crystal & space group & case & theory & remark & surface energy γ [J/m²] \\
\hline
(110)-oriented CuGe$_{2}$ surface & Fm-3m & - & r2SCAN meta-GGA & - & 0.65 \\
(001)-oriented CsCo$_{2}$As$_{2}$ surface & I4/mmm & non-spin-polarized & r2SCAN meta-GGA & - & 0.32 \\
(111)-oriented MgCoIn$_{2}$ surface & P4$_{2}$/mnm & non-spin-polarized & DFT (PBEsol) & - & 1.12 \\
RaF2 & Fm-3m & (111) surface & r2SCAN meta-GGA & - & 0.31 \\
(100)-oriented InTaN$_{2}$ surface & I-42d & - & r2SCAN+rVV10 & - & 1.03 \\
(01-15)-oriented Sn$_{7}$Sb$_{2}$Te$_{2}$ surface & R-3m & - & DFT (PBEsol) & - & 0.46 \\
(100)-oriented Mo$_{3}$Sb$_{4}$AsTe$_{2}$ surface & I4/mmm & - & r2SCAN+rVV10 & may be polar & 1.33 \\
(10-13)-oriented Mn$_{3}$Bi$_{2}$Sb surface & P6$_{3}$/mmc & - & r2SCAN meta-GGA & - & 0.69 \\
PbLaBi3Nb2O11Te & P21/m & (001) surface & r2SCAN meta-GGA & - & 0.57 \\
Ni6Si2B & P-62m & (21-31) surface, no spin & r2SCAN meta-GGA & - & 2.30 \\
(310)-oriented Pb$_{5}$TeS$_{4}$ surface & I4/m & - & r2SCAN meta-GGA & - & 0.23 \\
Y4ZrRuRhN & C2 & (110) surface & DFT (PBEsol) & - & 1.36 \\
(01-12)-oriented TaMo$_{2}$ surface & P-3m1 & - & r2SCAN meta-GGA & - & 3.19 \\
(100)-oriented SnGeSi$_{2}$ surface & I2$_{1}$2$_{1}$2$_{1}$ & - & r2SCAN meta-GGA & - & 1.07 \\
(11-1)-oriented Cd$_{2}$Sn$_{2}$SbP$_{3}$ surface & C2 & - & r2SCAN+rVV10 & - & 0.72 \\
(120)-oriented NaMgCl$_{3}$ surface & Pnma & - & r2SCAN meta-GGA & - & 0.32 \\